compound	space group	case	method	remark	lattice thermal conductivity κ_L at 200 K [W/m-K]	lattice thermal conductivity κ_L at 400 K [W/m-K]	lattice thermal conductivity κ_L at 600 K [W/m-K]
3C-SiC	F-43m	Nb on C's site, charge +3, Nb relaxed off the site, like an interstitial beside a vacancy, no free-carrier scattering, 1e20 defects/cm³	PBEsol (partly with r2SCAN force constants) + T-matrix and Boltzmann transport	the same calculation in r2SCAN missed its lab check on dopants that give free carriers; the defect's scattering is probably a little low; may not be converged in the phonon mesh	190	113	84.5
w-aluminum nitride	-	As at an interstitial site, defects of charge -1 at 1×10²⁰ cm⁻³, no scattering by free electrons or holes, mean over crystal directions	PBEsol (partly with r2SCAN force constants) + T-matrix and Boltzmann transport	the same calculation in r2SCAN missed its lab check on dopants that give free carriers; the defect's scattering is probably a little low; rough, as an atom is too loosely held to be harmonic	72.3	56.9	46.3
zinc-blende GaAs	F-43m	interstitial Mo, neutral, 1e20 defects/cm³	PBEsol (partly with r2SCAN force constants) + T-matrix and Boltzmann transport	the same calculation in r2SCAN missed its lab check; from a small supercell, whose images affect the defect strongly; the force constants are rough	24.9	14.4	10.2
cubic diamond (carbon)	-	substitutional B impurity, charge -1, defect conc. 1E20 cm-3, w/o free-carrier scattering	PBEsol (partly with r2SCAN force constants) + T-matrix and Boltzmann transport	the same calculation in r2SCAN missed its lab check on dopants that give free carriers	4400	1400	893
alpha-aluminum oxide	R-3c	Co dopant on an Al site, neutral defects, 1 × 10²⁰ cm⁻³, directionally averaged	PBEsol (partly with r2SCAN force constants) + T-matrix and Boltzmann transport	the same calculation in r2SCAN missed its lab check	62.0	23.8	15.3
rock-salt magnesia	-	Be dopant on a Mg site, 1×10²⁰ cm⁻³ neutral defects, Be displaced from the lattice site after relaxation	r2SCAN + T-matrix and Boltzmann transport	this method missed its lab check	66.7	32.8	21.5
zinc-blende indium(III) phosphide	-	H at an interstitial site, charge +1, defect conc. 1E20 cm-3, w/o free-carrier scattering	PBEsol (partly with r2SCAN force constants) + T-matrix and Boltzmann transport	the same calculation in r2SCAN missed its lab check on dopants that give free carriers; the defect's scattering is probably a little low; rough, as an atom is too loosely held to be harmonic	22.9	13.6	9.49
corundum-type gallium(III) oxide	-	P dopant on a Ga site, defects of charge +2 at 1×10²⁰ cm⁻³, no scattering by free electrons or holes, mean over crystal directions	PBEsol (partly with r2SCAN force constants) + T-matrix and Boltzmann transport	the same calculation in r2SCAN missed its lab check on dopants that give free carriers; the defect's scattering is probably a little low	22.9	10.3	6.81
rutile stannic oxide	-	B dopant on a Sn site, q = -1, B relaxed into a vacancy–B_i-like complex, phonon–electron scattering omitted, n_def = 1 × 10^20 cm^-3, directional avg.	r2SCAN + T-matrix and Boltzmann transport	this method missed its lab check on dopants that give free carriers; the defect's scattering is probably a little low	38.1	21.6	15.4